Calculated properties

La4O in Pm-3m, -2.4% biaxial strain in the (110) plane, other dimensions held by HISS => calculated band gap 0.00 eV
CaAgGeSi2 in I4mm by MS2 => volume 19.4 Å³/atom
Cs3SO4H in P-43m by AM05 => volume 24.1 Å³/atom
VRu2Zn in P4/mmm, at 4 GPa by vdW-DF3-opt2 => volume 13.1 Å³/atom
Ga4AlPAs4 in R3m by PBEsol => energy of formation -0.35 eV/atom
Al2In2PAs3 in C2/m by r2SCAN+SOC => volume 20.0 Å³/atom
Ga2Al4P3As3 in Pmm2 by DD-RSH-CAM => calculated band gap 2.16 eV
HfSe in P63/mmc by HSE06 (remark: doubtful) => density of states within about 0.2 eV of the Fermi level 0.197 states/eV per atom, mean Fermi velocity 6.192 10⁵ m/s